{"compound": "Sn2CuPd3", "space_group": "P4/mmm, tetragonal", "method": "GGA-PBEsol", "elastic constant C33 [GPa]": 182.9, "elastic constant C44 [GPa]": 30.93, "intraband plasma frequency ω_p (isotropic average) [eV]": 5.899, "intraband plasma frequency ω_p (E ∥ ab) [eV]": 6.124, "ħω_p,c [eV]": 5.421, "bulk resistivity × MFP, directional mean [10⁻¹⁶ Ω m²]": 10.15}
{"compound": "CaGeO3", "space_group": "R-3, rhombohedral", "method": "GGA-PBEsol", "static k value": 12, "experiment": "CaGeO3 (phase not stated): static permittivity 8.9 (ceramic, at 10 GHz)"}
{"compound": "Cd5Mg2S7", "space_group": "R3m, rhombohedral", "method": "HISS", "calculated band-gap energy [eV]": 3.0}
{"compound": "Ga4S4TeSe", "space_group": "Imm2, orthorhombic", "method": "r2SCAN+D3(BJ)", "effective mass of electrons [m_0]": 0.45}
{"compound": "SnHgAg2S2Se2", "space_group": "Fmm2, orthorhombic", "method": "PET-OMat-S (machine-learned potential)", "G_VRH [GPa]": 14.52, "Young's modulus (Voigt–Reuss–Hill average) [GPa]": 39.36, "polycrystalline Poisson's ratio ν (Hill average)": 0.356, "speed of sound (longitudinal, polycrystalline) [km/s]": 3.348, "polycrystalline transverse sound velocity [km/s]": 1.585, "Debye temperature derived from elastic moduli [K]": 176.6}
{"compound": "half-Heusler GaPtTa", "method": "GGA-PBEsol", "calculated lowest direct band-gap energy E_dir [eV]": 0.990}
{"compound": "Ge2Sc2S2Te3", "space_group": "R3m, rhombohedral", "method": "OFR2", "effective mass of electrons [m_0]": 0.76}
{"compound": "SrAs2SeS3", "space_group": "P1", "method": "GGA-PBEsol", "remark": "doubtful: it relaxed to a cell whose proportions differ from the given one's by over 8%", "speed of sound (longitudinal, polycrystalline) [km/s]": 2.848, "polycrystalline transverse sound velocity [km/s]": 1.425, "Debye temperature derived from elastic moduli [K]": 159.8}
{"compound": "LaCu2BiO2S2", "space_group": "P4mm", "method": "HSE", "bulk modulus B [GPa]": 85}
{"compound": "Ge5Si3C2", "space_group": "R3m, rhombohedral", "method": "r²SCAN", "elastic constant C33 [GPa]": 254.4, "elastic constant C44 [GPa]": 64.69, "polycrystalline Poisson's ratio ν (Hill average)": 0.227, "Vickers hardness (empirical model) [GPa]": 9.950, "speed of sound (longitudinal, polycrystalline) [km/s]": 6.447, "polycrystalline transverse sound velocity [km/s]": 3.833}
{"compound": "CoSi", "space_group": "Pnma", "system": "+1.2% biaxial strain in the (001) plane", "method": "HSE", "lowest zone-center optical phonon frequency (negative if imaginary) [cm-1]": -103.3}
{"compound": "HgNa2Se2", "space_group": "I4/mmm, tetragonal", "system": "biaxial ε_∥ = +1.6%, (001) plane", "method": "r²SCAN", "relative change in the (001) interplanar spacing [%]": -0.266}